Q: What does r2SCAN give for orthorhombic InNbO$_{4}$ (space group Cmcm, no. 63)?
A: The crystallographic density D$_{x}$ is 5.089 g/cm3, the average nearest-neighbour interatomic distance is 1.889 angstrom, the lattice parameter along the a axis is 6.006 angstrom, the lattice constant b is 8.877 angstrom, the lattice parameter c is 6.652 angstrom and the ⟨d⟩ from the Nb site to its 4 NNs is 1.855 angstrom.

Task: estimate the r2SCAN result for W3MoAl2C2 (space group P3m1).
Answer: crystallographic density D$_{x}$ 11.43 g/cm3, average nearest-neighbour interatomic distance 2.283 angstrom, lattice parameter along the a axis 2.991 angstrom, lattice parameter c 13.61 angstrom and ⟨d⟩ from the W site to its 3 NNs 2.121 angstrom

Experiment gives ZnTe (zincblende, F-43m) a density of 5.7 g/cm³.
Task: estimate the r2SCAN result for hexagonal ZnTe (space group P6$_{4}$22, no. 181).
Answer: crystallographic density D$_{x}$ 6.190 g/cm3, average nearest-neighbour interatomic distance 2.690 angstrom, lattice parameter along the a axis 4.297 angstrom, lattice parameter c 9.713 angstrom and minimum distance from Zn to any other atom 2.690 angstrom

Q: What does r2SCAN give for cubic GaTaO$_{4}$ (space group F-43m, no. 216)?
A: The crystallographic density D$_{x}$ is 3.490 g/cm3, the average nearest-neighbour interatomic distance is 1.818 angstrom, the lattice parameter along the a axis is 8.429 angstrom and the ⟨d⟩ from the Ta site to its 4 NNs is 1.836 angstrom.

Task: estimate the r2SCAN+D3(BJ) result for triclinic HfZrTiTeS$_{5}$ (space group P1, no. 1).
Answer: crystallographic density D$_{x}$ 4.798 g/cm3, average nearest-neighbour interatomic distance 2.502 angstrom, lattice parameter along the a axis 6.276 angstrom, lattice constant b 6.279 angstrom, lattice parameter c 7.093 angstrom and mean nearest-neighbour (NN) distance of sulfur for a coordination number of 3 2.510 angstrom

Task: estimate the r2SCAN result for trigonal InGa$_{5}$N$_{5}$Sb (space group P3m1, no. 156).
Answer: crystallographic density D$_{x}$ 6.065 g/cm3, average nearest-neighbour interatomic distance 2.024 angstrom, lattice parameter along the a axis 3.235 angstrom, lattice parameter c 19.80 angstrom and ⟨d⟩ from the N site to its 4 NNs 1.993 angstrom

Q: What does HSE06 give for monoclinic CsRbKAt$_{3}$ (space group C2/m, no. 12)?
A: The crystallographic density D$_{x}$ is 4.394 g/cm3, the average nearest-neighbour interatomic distance is 3.771 angstrom, the lattice parameter along the a axis is 28.16 angstrom, the lattice constant b is 5.399 angstrom, the lattice parameter c is 9.355 angstrom and the β (conventional cell) is 109.4 degrees.

Q: What does r2SCAN give for tetragonal ordered FeSn$_{0.5}$Si$_{1.5}$ (space group I4mm, no. 107)?
A: The crystallographic density D$_{x}$ is 6.093 g/cm3, the average nearest-neighbour interatomic distance is 2.389 angstrom, the lattice parameter along the a axis is 4.014 angstrom, the lattice parameter c is 10.64 angstrom, the mean nearest-neighbour (NN) distance of silicon for a coordination number of 5 is 2.425 angstrom and the mean nearest-neighbour (NN) distance of tin for a coordination number of 5 is 2.587 angstrom.

Task: estimate the r2SCAN result for Li2MgZnH6 (space group R3).
Answer: crystallographic density D$_{x}$ 2.056 g/cm3, average nearest-neighbour interatomic distance 1.853 angstrom, lattice parameter along the a axis 4.850 angstrom, lattice parameter c 13.04 angstrom, mean nearest-neighbour (NN) distance of magnesium for a coordination number of 6 1.959 angstrom and mean nearest-neighbour (NN) distance of zinc for a coordination number of 6 1.848 angstrom

Task: estimate the r2SCAN result for tetragonal ZrTiSb (space group P4/nmm, no. 129).
Answer: crystallographic density D$_{x}$ 7.030 g/cm3, average nearest-neighbour interatomic distance 2.848 angstrom, lattice parameter along the a axis 3.951 angstrom, lattice parameter c 7.894 angstrom and ⟨d⟩ from the Zr site to its 5 NNs 2.940 angstrom

Q: What does r2SCAN give for monoclinic Sc$_{3}$TlIn$_{2}$Te$_{6}$ (space group C2/m, no. 12)?
A: The crystallographic density D$_{x}$ is 5.917 g/cm3, the average nearest-neighbour interatomic distance is 3.057 angstrom, the lattice parameter along the a axis is 7.348 angstrom, the lattice constant b is 12.73 angstrom, the lattice parameter c is 8.375 angstrom and the β (conventional cell) is 107.0 degrees.

Task: estimate the HSE06 result for monoclinic CdHgZn$_{4}$Se$_{2}$Te$_{4}$ (space group C2, no. 5).
Answer: crystallographic density D$_{x}$ 5.933 g/cm3, average nearest-neighbour interatomic distance 2.616 angstrom, lattice parameter along the a axis 6.135 angstrom, lattice constant b 18.49 angstrom, lattice parameter c 6.135 angstrom and β (conventional cell) 90.37 degrees

Q: What does PBEsol give for tetragonal YRhSi (space group P4/nmm, no. 129)?
A: The crystallographic density D$_{x}$ is 6.654 g/cm3, the average nearest-neighbour interatomic distance is 2.616 angstrom, the lattice parameter along the a axis is 4.019 angstrom, the lattice parameter c is 6.795 angstrom and the ⟨d⟩ from the Y site to its 14 NNs is 3.240 angstrom.

Task: estimate the HSE06 result for Al2SeS (space group P2/m).
Answer: crystallographic density D$_{x}$ 2.728 g/cm3, average nearest-neighbour interatomic distance 2.341 angstrom, lattice parameter along the a axis 5.775 angstrom, lattice constant b 3.725 angstrom, lattice parameter c 9.341 angstrom and β (conventional cell) 91.54 degrees

Task: estimate the r2SCAN result for GePbN2O (space group Cm).
Answer: crystallographic density D$_{x}$ 6.387 g/cm3, average nearest-neighbour interatomic distance 1.869 angstrom, lattice parameter along the a axis 11.04 angstrom, lattice constant b 3.286 angstrom, lattice parameter c 5.281 angstrom and β (conventional cell) 118.5 degrees

Q: What does r2SCAN+rVV10 give for monoclinic VHf$_{2}$S$_{2}$Se$_{4}$ (space group C2, no. 5)?
A: The crystallographic density D$_{x}$ is 6.362 g/cm3, the average nearest-neighbour interatomic distance is 2.509 angstrom, the lattice parameter along the a axis is 6.274 angstrom, the lattice constant b is 10.82 angstrom, the lattice parameter c is 6.056 angstrom and the β (conventional cell) is 90.07 degrees.